Calculated properties

crystal	system	method	remark	result
free-standing HfO2 slab (parent phase: tetragonal P42/nmc, orientation: (101), cation layers: 6)	indexed on a 3.6 × 3.6 × 5.2 Å cell, bare, doped with 1 Y for Hf and 1 interstitial H per 45 Å² cell, dopants in the second cation layer	PBEsol on r2SCAN+rVV10 geometries	not checked against measurements; the doped film is only metastable	solution energy (taking up bixbyite Y2O3 and H2O and giving off monoclinic HfO2) -0.318 eV per Y; E_vac offset change vs. undoped film (dopant-side face − far face) 0.47 eV
unsupported 8-cation-layer slab model of the (10-10) surface of α-Al2O3 (corundum, R-3c)	indexed on a 4.8 × 4.8 × 13.0 Å cell, 2×1 cell, bare, doped with 1 Y for Al per 123 Å² cell, dopants in the outermost cation layer	r2SCAN+rVV10	not checked against measurements	solution energy (taking up bixbyite Y2O3 and giving off corundum) -0.479 eV per Y; E_vac offset change vs. undoped film (dopant-side face − far face) -0.46 eV
a free-standing (-111) film of 6 cation layers cut from monoclinic (P21/c) ZrO2	bare, doped with 2 Y for Zr and 1 O vacancy per 44 Å² cell, dopants in the middle layers	r2SCAN on r2SCAN+rVV10 geometries	not checked against measurements	dopant formation energy with bixbyite Y2O3 as source and monoclinic ZrO2 as sink 0.708 eV per Y; unsigned change in vacuum-level step relative to the undoped film 0.40 eV
free-standing Hf0.5Zr0.5O2 slab (parent phase: polar orthorhombic Pca21, orientation: (100), cation layers: 6)	polar axis c, Hf and Zr in alternate planes, 1×2 cell, bare, doped with 2 Y for Hf and 1 O vacancy per 51 Å² cell, dopants in the outermost cation layer at the face with the lower vacuum level before doping	PBEsol on r2SCAN+rVV10 geometries	not checked against measurements; the doped film is only metastable	dopant formation energy with bixbyite Y2O3 as source and monoclinic HfO2 as sink 0.082 eV per Y; dopant-induced change in the vacuum energy difference across the slab (surface with higher E_vac before doping minus the opposite surface) 1.17 eV